hydrogen-terminated silicon (100)-(2×1) with singly capped dimer atoms and 0.8 × 10¹⁴ cm⁻² of fluorine in place of hydrogen, recoil ejection of SiF from the surface, outward momentum normal to the surface imparted to the entire SiF moiety, attached via 3 Si–Si bonds with its Si lying 1.51 Å beneath the topmost atom, 1.18 nm² simulation cell, 0 K
functional: DFT (r2SCAN)
mean length of its Si-Si bonds to the surface (before the kick): 2.37 Å
Si-F bond length within the group (before the kick): 1.62 Å
total Bader charge of the group (before the kick): -0.09 e